Simulation summary

crystal, symmetry, system, functional, remark, result
CaSrSn2O6, P4/mmm, -, PBE, -, volume 13.7 Å³ per atom
ScInGa2O6, R3, R3 order with 100% unlike pairs, LDA, doubtful: it includes the strain energy of another functional's geometry, energy relative to the R3 order with 54% unlike pairs -7.507 meV/atom
Si5Ge3Sn2, R3m, +2.4% uniaxial strain along [0001], r²SCAN, -, "energy relative to the unstrained cell 6.103 meV/atom; uniaxial stress, positive in tension 3.508 GPa"
FeCoB, Cm, +0.8% uniaxial strain along [010], PBEsol, -, "density of states within about 0.4 eV of the Fermi level 0.880 states/eV per atom; spin polarisation near the Fermi level -31.41 %; largest spin moment on one atom 1.957 μB; energy relative to the unstrained cell 0.513 meV/atom; uniaxial stress, positive in tension 2.292 GPa"